Computed values

formula  system  theory  remark  lowest segregation energy, referenced to a substitutional site in bulk Rh (negative values favour segregation) [eV]
grain-boundary Zn in fcc Rh, S11 (113)[1-10] symmetric tilt boundary  areal solute density 1/0.84 nm⁻²  RPBE  the same calculation in r2SCAN missed its lab check  -0.13